DFT results

near-interface O vacancy with added SH, for a-SiO₂ on a-InGaZnO₄, at a depth of 0.8 Å in amorphous InGaZnO₄ from interface 1; DFT-HSE06 (remark: one site in one model; one charge is only metastable; the glass itself may hold the carrier; the passivant doesn't stay bonded at the defect; includes a wider rearrangement of the stack; an unsure charge correction; this method missed its lab check); thermodynamic charge-state transition energy (+5/+4) measured from the valence band top of amorphous InGaZnO₄: 2.97 eV
C_O with added H near the a-Al₂O₃/a-InGaZnO₄ interface, at a depth of 6.3 Å in amorphous InGaZnO₄ from interface 2; TASK (remark: one site in one model; a metastable level in HSE06; includes a wider rearrangement of the stack; its depth differs with its charge; the same calculation in HSE06 missed its lab check); thermodynamic charge-state transition energy (+3/+2) measured from the valence band top of amorphous InGaZnO₄: 1.04 eV; thermodynamic charge-state transition energy (+2/+1) measured from the valence band top of amorphous InGaZnO₄: 1.24 eV